We ran r²SCAN on Ag2CuSnS4 [I-4] and found that its mean Bader basin volume (Ag) is 21.5 Å³, its mean Bader basin volume (Cu) is 13.5 Å³, its mean Bader basin volume (Sn) is 18.9 Å³ and its mean Bader basin volume (S) is 25.5 Å³.
We ran r²SCAN on Pa2O4F [R-3m] and found that its mean Bader basin volume (Pa) is 15.8 Å³, its mean Bader basin volume (O) is 12.9 Å³ and its mean Bader basin volume (F) is 15.3 Å³.
When Heusler Fe2GeV is calculated with r²SCAN, the mean Bader basin volume (Fe) is 11.7 Å³, the mean Bader basin volume (V) is 9.7 Å³ and the mean Bader basin volume (Ge) is 14.3 Å³.
When trigonal O9RhRu2Sr3 [P-3m1] is calculated with r²SCAN, the mean Bader basin volume (Sr) is 15.9 Å³, the mean Bader basin volume (Rh) is 10.8 Å³, the mean Bader basin volume (Ru) is 9.9 Å³ and the mean Bader basin volume (O) is 11.8 Å³.
We ran r²SCAN on hexagonal Ir3Th7 [P6_3mc] and found that its mean Bader basin volume (Th) is 27.3 Å³ and its mean Bader basin volume (Ir) is 28.7 Å³.
We ran r²SCAN on monoclinic Ni3Rh2Te8 [C2/m] and found that its mean Bader basin volume (Ni) is 12.4 Å³, its mean Bader basin volume (Rh) is 17.9 Å³ and its mean Bader basin volume (Te) is 27.2 Å³.
We ran r²SCAN on monoclinic Ba2O8P2Pd [C2/m] and found that its mean Bader basin volume (Ba) is 24.8 Å³, its mean Bader basin volume (Pd) is 20.9 Å³, its mean Bader basin volume (P) is 2.9 Å³ and its mean Bader basin volume (O) is 15.9 Å³.
We ran r²SCAN on MgZr2Ir3 [P4/mmm] and found that its mean Bader basin volume (Mg) is 5.2 Å³, its mean Bader basin volume (Zr) is 12.1 Å³ and its mean Bader basin volume (Ir) is 24.1 Å³.
When TaV2 Laves phase [Fd-3m] is calculated with r²SCAN, the mean Bader basin volume (Ta) is 18.1 Å³ and the mean Bader basin volume (V) is 13.3 Å³.
We ran r2SCAN+U on triclinic Br8In2SnU [P-1] and found that its mean Bader basin volume (In) is 32.8 Å³, its mean Bader basin volume (U) is 20.4 Å³, its mean Bader basin volume (Sn) is 24.2 Å³ and its mean Bader basin volume (Br) is 41.0 Å³.
We ran r²SCAN on tetragonal Cu4GeNi15 [P4/mmm] and found that its mean Bader basin volume (Ni) is 10.8 Å³, its mean Bader basin volume (Cu) is 10.5 Å³ and its mean Bader basin volume (Ge) is 12.2 Å³.
When monoclinic AsNiZr2 [P2_1/m] is calculated with r²SCAN, the mean Bader basin volume (Zr) is 15.0 Å³, the mean Bader basin volume (Ni) is 18.4 Å³ and the mean Bader basin volume (As) is 22.1 Å³.
We ran r²SCAN on hexagonal Au3Ba2Mg6 [P-62m] and found that its mean Bader basin volume (Ba) is 28.8 Å³, its mean Bader basin volume (Mg) is 15.3 Å³ and its mean Bader basin volume (Au) is 48.0 Å³.
We ran r²SCAN on tetragonal AlCo2Fe2InTi2 [P-4m2] and found that its mean Bader basin volume (Ti) is 9.9 Å³, its mean Bader basin volume (Fe) is 15.6 Å³, its mean Bader basin volume (Co) is 16.1 Å³, its mean Bader basin volume (In) is 16.9 Å³ and its mean Bader basin volume (Al) is 7.6 Å³.
When tetragonal YbZn11 [I4_1/amd] is calculated with r²SCAN, the mean Bader basin volume (Yb) is 17.2 Å³ and the mean Bader basin volume (Zn) is 15.1 Å³.
When hexagonal dicobalt germanide [P6_3/mmc] is calculated with r²SCAN, the mean Bader basin volume (Co) is 10.8 Å³ and the mean Bader basin volume (Ge) is 12.9 Å³.